{"compound": "sublimation Ti2(C6H18N4Si)2(NMe2)4(s) → Ti2(C6H18N4Si)2(NMe2)4(g) (C6H18N4Si has SMILES CN(C)[Si]([N-2])(N(C)C)N(C)C)", "system": "molecular crystal, sp. gr. P-1, Z(primitive) = 1", "method": "PBE0-D4//rev-vdW-DF2", "remark": "the same calculation in rev-vdW-DF2 missed its lab check on differences between like compounds", "electronic sublimation energy (no vibrational corrections) [kJ/mol]": 127.5, "heat of sublimation at 298 K [kJ/mol]": 124.7, "D4 dispersion correction to the static sublimation energy [kJ/mol]": 171.7}
{"compound": "polar o-Hf0.5Zr0.5O2 co-doped with cation-site Gd (6.25%) and anion-site F (3.12%)", "system": "stress-free, one Hf15Zr15Gd2O62F2 SQS, homogeneous ferroelectric reversal along the tetragonal-mediated path", "method": "r2SCAN+rVV10", "remark": "this method missed its lab check; real films switch at far lower fields", "intrinsic coercive field from the maximum slope of the switching path, forward [MV/cm]": 12.6, "intrinsic switching field from the maximum slope of the energy path, backward [MV/cm]": 11.8}
{"compound": "Mg/Ti co-substituted wurtzite Al0.67Sc0.33N with cation-site fractions of 8.33% Mg and 8.33% Ti", "system": "σ = 0, monodomain, single SQS configuration, Al24Sc16Ti4Mg4N48", "method": "r2SCAN+rVV10", "remark": "this method missed its lab check; uncertain, as one strain is very soft; functionals disagree widely", "piezoelectric coefficient d33 [pm/V]": 61.0}
{"compound": "single Ru atom on freestanding monolayer 1H-WSe2 with an O_Se substitutional defect in the upper face", "method": "r2SCAN+rVV10", "remark": "this method missed its lab check; a lower state that displaces an atom of the sheet isn't counted", "binding strength at the deepest site, measured from the isolated atom (positive if bound) [eV]": 2.58, "ΔE at the most stable site vs. bulk Ru [eV]": 4.09, "energy at the most stable site relative to an adatom on the pristine sheet [eV]": -0.41}